First-principles data

We ran PBEsol on a Ni substitutional on Pt in A15 PtNb3 (space group Pm-3n, #223) (12.5% Ni) (remark: doubtful: the average over energy may be far from the value at the Fermi level itself, and can even change the other way) and found that its density of states N(E) averaged over approximately EF ± 0.4 eV is 1.094 states/eV per atom. When a film, in (110) orientation, of SnCdSb2 (about 14 Å thick, with Bi for the outermost Sb) is calculated with r2SCAN, the CBM depth below vacuum is 4.24 eV. We ran HSE06 on a Fe substitutional on Mn (site 1 of 3) in Mn5Li7O12 (space group P2/m, #10) (1 in 10) and found that its M_tot per cell is 27 μB and its largest atomic spin magnetic moment is 3.655 μB. We ran PBEsol on the Rh4MnTi5 (110) surface (space group P4/mmm, #123) (4.2 Å film) and found that its calculated electronic band gap is 0.00 eV.